Computed values

Crystal & Symmetry & System & Method & Remark & Principal ¹⁷⁷Hf hyperfine value (smallest in size) [MHz] & Principal ¹⁷⁷Hf hyperfine value (middle in size) [MHz] & Principal ¹⁷⁷Hf hyperfine value (largest in size) [MHz] \\
\hline
polar orthorhombic hafnium oxide & Pca2$_{1}$ & ($\mathrm{O_{i}}$ + $\mathrm{Si_{Hf}}$) complex, charge -1, spin 1/2, about C1 symmetry, nucleus: Hf with 8 O at 2.08 to 2.36 Å, 2.13 Å from the atom with the most spin & HSE06 & this charge is never the stable one; the electron may be partly the host's own; the isotropic part lacks core polarization & -17.8 & -18.8 & -20.2 \\